Simulation summary

When Rh–(cyclic CCH$_2$CH$_2$CHCHCH$_2$CH$_2$CH) fragment on the Rh(100) surface is calculated with rev-vdW-DF2 (remark: this method missed its lab check), the formation energy (against Rh(s), CH4(g) and H2(g)) is 6.61 eV.

When an O atom (bonded to 3 Ga; 3.26 Å from the defect) at an O vacancy (charge 0; the missing O was bonded to 3 Ga; nearest metals Ga at 1.5 Å, Ga at 1.6 Å, Ga at 2.1 Å, Ga at 3.3 Å and Ga at 3.4 Å) in amorphous In-Ga oxide (In:Ga = 1:5) is calculated with HSE06 on r²SCAN geometries (remark: such values missed their lab check; a learned potential made the glass), the quadrupole coupling C_Q of ¹⁷O is 5.29 MHz.

When N_O in an amorphous HfO$_2$/amorphous SiO$_2$ stack between TiN(001) electrodes with 1.7 excess O per nm² (7.2 Å from the electrode's outer plane at interface 1 (with the amorphous HfO2), in the amorphous HfO2, at a site bonded to 3 Hf, 8.6×10¹³ per cm²) is calculated with LAK (remark: one site in one model), the number of Bader electrons that the electrode gains from the defect is -0.52 and the Bader charge of the N atom is -1.76 e.

We ran HSE06 on La on Hf's site next to Mg on Hf's site in HfZrO4 [Pc] (polar orthorhombic phase, Hf and Zr in alternate (001) planes, charge 0, spin 1/2, about C1 symmetry, nucleus: Hf with 8 O at 2.04 to 2.58 Å, 2.58 Å from the atom with the most spin) (remark: a lower, rearranged state exists; the isotropic part lacks core polarization) and found that its isotropic ¹⁷⁷Hf hyperfine coupling a is -11.1 MHz and its axial ¹⁷⁷Hf hyperfine coupling b (A∥ = a + 2b) is -0.49 MHz.

When an O atom (bonded to 4 In at 2.11 to 2.44 Å) in amorphous oxide of In and Ga in the atomic ratio 2:1 (pristine structure from quench run 8) is calculated with r²SCAN with semicore states (remark: such values missed their lab check; a learned potential made the glass), the quadrupole coupling C_Q of ¹⁷O is 2.72 MHz.

When a single Nb adatom at a close-packed step of W(110) is calculated with PBEsol (remark: the same calculation in r2SCAN+rVV10 missed its lab check on metal adatoms), the adsorption energy at the step's foot, from the free atom (negative if bound) is -7.988 eV.

When a complex of an iron substitutional on gallium and a silicon substitutional on gallium in β-Ga$_2$O$_3$ (most stable configuration of each charge state) is calculated with DD-r²SCAN (remark: its two charges lie on unlike sites or axes; not checked against measurements), the transition level above valence band (+1/0) is 4.21 eV, the pressure coefficient of the transition level's height above the valence band (+1/0) is 18 meV/GPa and the pressure coefficient of the transition level's depth below the conduction band (+1/0) is 27 meV/GPa.

When the gas-phase dissociative electron attachment e⁻ + WOCl4(py) → WCl4(py) + O⁻ (py: pyridine) is calculated with ωB97M-V//ωB97X-D3(BJ) (remark: not checked against measurements), the thermochemical threshold energy at 0 K is 4.07 eV.

When a complex of a nitrogen substitutional on oxygen and a nitrogen substitutional on oxygen in quartz (SiO$_2$) [P3$_2$21] (most stable configuration of each charge state) is calculated with DD-r²SCAN (remark: the supercell may bias an open shell's anisotropy; depends on the cell's size; not checked against measurements), the lowest principal value of the elastic dipole (positive if it expands the crystal) (charge +1, Fermi level at the valence band top) is -15.0 eV, the middle principal value of the elastic dipole (positive if it expands the crystal) (charge +1, Fermi level at the valence band top) is -7.8 eV and the highest principal value of the elastic dipole (positive if it expands the crystal) (charge +1, Fermi level at the valence band top) is 2.6 eV.

When a complex of a calcium substitutional on hafnium and a silicon substitutional on hafnium in monoclinic HfO$_2$ [P2$_1$/c] (charge -1, spin 1/2, about C1 symmetry, nucleus: Hf with 7 O at 2.05 to 2.23 Å, 3.1 Å from the atom with the most spin) is calculated with r²SCAN on HSE06 geometries (remark: this charge is never the stable one; the isotropic part lacks core polarization), the isotropic ¹⁷⁷Hf hyperfine coupling a is -9.78 MHz and the axial ¹⁷⁷Hf hyperfine coupling b (A∥ = a + 2b) is -0.47 MHz.

When a struck Ga lattice atom in GaN [P6$_3$mc] (WZ, PKA coordinated by 4 N, 192 atoms, 0 K, recoil ≈3° off a bond axis and toward that neighbor, 3° to a PKA→bonded neighbor vector, 108° to c, impact parameter b = 0.1 Å for N 1.9 Å downrange) is calculated with r²SCAN molecular dynamics (remark: not checked against measurements), the energy stored in the relaxed damage (after a recoil of 27.1 eV) is 14.16 eV and the energy stored in the relaxed damage (after a recoil of 29.7 eV) is 14.63 eV.

When Re on Si's site in 4H-SiC [P63mc] (4H polytype, charge +2, spin 1/2, on the quasi-cubic site of Si, about C1 symmetry, nucleus: Si with 4 C at 1.87 to 1.92 Å, 3.17 Å from the atom with the most spin) is calculated with HSE06 (remark: the isotropic part lacks core polarization), the principal ²⁹Si hyperfine value (smallest in size) is -38.0 MHz, the principal ²⁹Si hyperfine value (middle in size) is -38.1 MHz and the principal ²⁹Si hyperfine value (largest in size) is -53.3 MHz.